Simulation summary

| Crystal | Symmetry | Method | Remark | Result |
|---|---|---|---|---|
| BaSrCaB2O6 | Cm | r2SCAN meta-GGA | - | ρ_calc 4.366 g/cm^3; mean nearest-neighbour distance 1.704 Å; cell parameter a 9.508 Å; lattice parameter b 5.364 Å; c-axis length 6.559 Å; lattice parameter β (conventional cell) 119.5 degrees |
| CdGeAsSb | Cc | r2SCAN meta-GGA | - | ρ_calc 5.603 g/cm^3; mean nearest-neighbour distance 2.554 Å; cell parameter a 8.765 Å; lattice parameter b 8.765 Å; c-axis length 7.268 Å; lattice parameter β (conventional cell) 125.9 degrees |
| MnHgSeTe | P3m1 | r2SCAN meta-GGA | not the ground state | ρ_calc 6.280 g/cm^3; mean nearest-neighbour distance 2.660 Å; cell parameter a 4.429 Å; c-axis length 14.38 Å; average of the 4 shortest interatomic distances from the Mn site 2.668 Å |
| Cd2ThS4 | Cmmm | r2SCAN meta-GGA | - | ρ_calc 5.686 g/cm^3; mean nearest-neighbour distance 2.770 Å; cell parameter a 7.597 Å; lattice parameter b 11.05 Å; c-axis length 4.072 Å; average of the 6 shortest interatomic distances from the Cd site 2.777 Å |
| GeHf2SiSb2 | P-4m2 | r2SCAN meta-GGA | - | ρ_calc 9.568 g/cm^3; mean nearest-neighbour distance 2.807 Å; cell parameter a 3.765 Å; c-axis length 8.584 Å; average of the 9 shortest interatomic distances from the Hf site 2.908 Å |
| YGaCO | R-3m | HSE06 hybrid DFT | - | ρ_calc 5.702 g/cm^3; mean nearest-neighbour distance 2.091 Å; cell parameter a 3.468 Å; c-axis length 31.31 Å; mean first-shell distance ⟨R⟩ for the Ga site 1.924 Å |
| CdZnPb2Sb4 | I-4 | r2SCAN meta-GGA | - | ρ_calc 6.441 g/cm^3; mean nearest-neighbour distance 2.743 Å; cell parameter a 6.507 Å; c-axis length 13.14 Å; average of the 4 shortest interatomic distances from the Pb site 2.927 Å |
| BaMgSn2Te4 | P2/m | r2SCAN meta-GGA | - | ρ_calc 5.516 g/cm^3; mean nearest-neighbour distance 3.177 Å; cell parameter a 7.920 Å; lattice parameter b 4.579 Å; c-axis length 7.990 Å; lattice parameter β (conventional cell) 109.1 degrees |
| Li6As2O6SeS | R3 | r2SCAN meta-GGA | - | ρ_calc 2.846 g/cm^3; mean nearest-neighbour distance 1.789 Å; cell parameter a 8.123 Å; c-axis length 12.21 Å; mean first-shell distance ⟨R⟩ for the Li site 2.121 Å |
| ZrVInC | P-3m1 | r2SCAN meta-GGA | - | ρ_calc 7.009 g/cm^3; mean nearest-neighbour distance 2.367 Å; cell parameter a 3.231 Å; c-axis length 14.09 Å; average of the 3 shortest interatomic distances from the Zr site 2.260 Å |
| Be5Cu | F-43m | r2SCAN meta-GGA | - | ρ_calc 3.549 g/cm^3; mean nearest-neighbour distance 2.198 Å; cell parameter a 5.880 Å; average of the 16 shortest interatomic distances from the Cu site 2.465 Å |
| Hf3P4 | I-43d | r2SCAN meta-GGA | - | ρ_calc 9.132 g/cm^3; mean nearest-neighbour distance 2.662 Å; cell parameter a 7.828 Å; average of the 9 shortest interatomic distances from the P site 2.793 Å |